Within DD-r²SCANH, B substituting for C (site 2 of 2) in BaCaC2O6 (space group P21/m) (1 in 8) (remark: doubtful) is found to have a calculated largest gap near E_F of 4.688 eV.

The V_Pd× defect in tetragonal BaPd2Ag4 (space group I4/mmm, No. 139) (28 atoms per supercell, pure elements as reference) was studied in GGA-PBEsol, where its formation energy equals 1.68 eV.

the monoclinic ScBiO3 (1 0 0) surface (space group P2_1/c, No. 14) (13.0-Å-thick slab) was studied in GGA-PBEsol, where its calculated E_g equals 2.83 eV.

cubic AgAl (space group Fd-3m, No. 227) was studied in AM05, where its electronic DOS in a window of about ±0.4 eV centered on the Fermi energy equals 0.356 states/eV per atom.

The N_i× defect in tetragonal Ba2AuIn3Al4 (space group P-4m2, No. 115) (supercell size: 30 atoms) was studied in r²SCAN+D4, where its electronic DOS in a window of about ±0.4 eV centered on the Fermi energy equals 0.328 states/eV per atom.

InGaAl2Sb4 (space group P-42m) was studied in r2SCAN meta-GGA, where its electronic DOS in a window of about ±0.4 eV centered on the Fermi energy equals 0.367 states/eV per atom.

orthorhombic NiSbO2 (space group C222_1, No. 20) was studied in DFT-LDA, where its electronic DOS in a window of about ±0.4 eV centered on the Fermi energy equals 0.286 states/eV per atom, its near-E_F spin polarization equals -79.64 % and its largest local magnetic moment (spin contribution) equals 0.864 μB.

Within BEEF-vdW, the orthorhombic CoCuInBi (0 1 0) surface (space group Pmc2_1, No. 26) (5.5-Å-thick slab) is found to have a net spin moment of 0.17 μ_B/atom.

The Cl_S defect (4-fold site) in orthorhombic tin monosulfide (SnS) (space group Amm2, No. 38) (1 out of 12) was studied in HSE06 hybrid DFT, where its electronic DOS in a window of about ±0.4 eV centered on the Fermi energy equals 0.134 states/eV per atom.

Within GGA-PBEsol, the C_Ge defect in orthorhombic SnGeSi6 (space group Amm2, No. 38) (1 out of 4) is found to have a calculated energy gap between occupied and unoccupied states of 0.000 eV.

Within GGA-PBEsol, a film with its surfaces parallel to the (110) planes of MgTaPt2 (thickness ~12 Å, Zn replacing the outermost Mg atoms) is found to have a work function Φ of 4.81 eV.

Within r²SCAN-L, tetragonal ZrPd2Au (space group I4/mmm, No. 139) (remark: doubtful: it includes the strain energy of another functional's geometry) is found to have a formation energy of -0.68 eV per atom.